Computed values

Sc₂SeS₂ (Fddd) / r2SCAN+rVV10 / density ρ 3.51 g cm⁻³ / decomposition energy (negative if stable) 1 meV/atom / cohesive energy 5.58 eV atom⁻¹
KCdAs (P4/nmm) / TASK / calculated Eg^dir − Eg (TASK) 0.02 eV
BeZnGe₂As₄ (I4̄2m) / HSE06 / cell volume per atom 21.1 A^3/atom
Na₂MgGeO₄ (Pc) / HSE06 / calculated smallest direct band-gap energy Eg,dir 5.27 eV